Computed values

crystal; symmetry; system; functional; conduction band minimum below the vacuum level [eV]
Cd5S3Se2; Imm2; (010) surface, 10.5 Å film; r2SCAN+D4; 4.24
Cd2Zn3Se5; R3m; (11-20) surface, 4.1 Å film; WC; 3.49
hexagonal lead cadmium selenide PbCdSe2; No. 186; (10-10) surface, 11.0 Å thick; rev-vdW-DF2; 4.21
rhombohedral cesium neodymium sulfide CsNdS2; No. 166; (11-20) surface, 4.2 Å thick; r2SCAN+SOC; 3.21
monoclinic SnPbSTe; No. 11; (010) surface, 8.6 Å thick; LAK; 3.33
chalcopyrite AlLiTe2; -; (110) surface, 20.2 Å thick; DFT-PBEsol; 3.61
rhombohedral InSbO3; No. 148; 2D form, N = 3 layers; HSEsol; 2.01
tetragonal InBa2O3Br; No. 129; (100) surface, 6.4 Å thick; DFT-HSE06; 2.69
rhombohedral Ga4BP5; No. 160; (11-20) surface, 7.4 Å thick; DFT-HSE06; 4.07
orthorhombic LuFeO3; Pnma; (001) surface, 10.1 Å film; DFT-HSE06; 3.19
monoclinic zinc molybdenum oxide ZnMoO4; No. 14; (010) surface, 10.2 Å thick; DFT-r2SCAN; 3.91
YCuS2; Pnma; (100) surface, 13.3 Å film; DFT-r2SCAN; 3.54